According to r²SCAN+rVV10, monoclinic Ag1 Pu2 Rb3 Se6 in C2/m, No. 12 has a shortest Pu–Se distance of 2.84 angstrom, a shortest Ag–Se distance of 2.91 angstrom and a shortest Rb–Se distance of 3.37 angstrom.

According to r²SCAN+rVV10, K2LaAcTe4 in P2/m has a shortest La–Te distance of 3.25 angstrom, a shortest Ac–Te distance of 3.32 angstrom and a shortest K–Te distance of 3.51 angstrom.

At the r2SCAN level, tetragonal Co8 Si1 in I4/mmm, No. 139 shows a Co–Co nearest-neighbor distance of 2.44 angstrom and a shortest Co–Si distance of 2.50 angstrom.

According to r2SCAN, hexagonal gadolinium disilicide in P6/mmm, No. 191 has a Si–Si nearest-neighbor distance of 2.34 angstrom and a shortest Gd–Si distance of 3.10 angstrom.

At the r²SCAN+U level, NaNpMo2O8 in I-4 shows a shortest Mo–O distance of 1.78 angstrom, a shortest Np–O distance of 2.45 angstrom and a shortest Na–O distance of 2.50 angstrom.

According to r2SCAN, NbCuGe2 in P4/nmm has a shortest Cu–Ge distance of 2.46 angstrom, a Ge–Ge nearest-neighbor distance of 2.60 angstrom and a shortest Nb–Ge distance of 2.72 angstrom.

According to r2SCAN, hexagonal Al5 Mn1 in P6_322, No. 182 has an Al–Al nearest-neighbor distance of 2.74 angstrom and a shortest Mn–Al distance of 2.74 angstrom.

According to r2SCAN, rock-salt AgF in Fm-3m has a shortest Ag–F distance of 2.46 angstrom.

At the r²SCAN+rVV10 level, triclinic Br8 Ge2 K1 Sb1 in P-1, No. 2 shows a shortest Ge–Br distance of 2.47 angstrom, a shortest Sb–Br distance of 2.79 angstrom and a shortest K–Br distance of 3.16 angstrom.

According to r2SCAN, trigonal C2 In2 Nb3 Ta1 in P3m1, No. 156 has a shortest Ta–C distance of 2.18 angstrom, a shortest Nb–C distance of 2.19 angstrom and a shortest Nb–In distance of 3.03 angstrom.

According to r2SCAN, tetragonal Hf1 Ru3 Ti2 in P4/mmm, No. 123 has a shortest Ti–Ru distance of 2.67 angstrom and a shortest Hf–Ru distance of 2.76 angstrom.

At the r²SCAN+U+rVV10 level, monoclinic Br6 Cs1 Mg1 V1 in C2, No. 5 shows a shortest V–Br distance of 2.54 angstrom, a shortest Mg–Br distance of 2.65 angstrom and a shortest Cs–Br distance of 3.56 angstrom.